Simulation summary

1. Cu4Al3 (space group C2/m), (100) surface, 8.4 Å film: PW91 work function φ 4.25 eV
2. CoPI (space group Pca2<sub>1</sub>), atomically thin sheet, layer count 2: rev-vdW-DF2 work function φ 5.10 eV
3. La<sub>3</sub>Mg, (111) thin film, ~9 Å thick, outermost La replaced by Ti: GGA-PBEsol work function φ 3.42 eV
4. Mn<sub>2</sub>CoNi (space group P4/mmm), (110) facet, 8.1 Å thick film: GGA-PBEsol work function φ 4.76 eV
5. 4H-Ag (space group P6<sub>3</sub>/mmc), (0001) facet, 11.8 Å thick film: MS2 work function φ 4.62 eV; vs expt.: Ag (phase not stated): work function 4.64 eV (one particular crystal face)
6. HfTe<sub>5</sub>, substitutional S on the Te site (S<sub>Te</sub>) (next to 2 Hf and 1 Te) in a sheet, 10% S substitution: r2SCAN+rVV10 (remark: doubtful: the k-mesh, or the interpolation on it, may be too coarse) work function φ 4.53 eV
7. WMo<sub>2</sub> (space group I4/mmm), (001) facet, 4.7 Å thick film: DFT-LDA work function φ 4.39 eV
8. Fe2SeTe (space group P4mm), sheet, 1 layer: rev-vdW-DF2 (remark: doubtful) work function φ 4.42 eV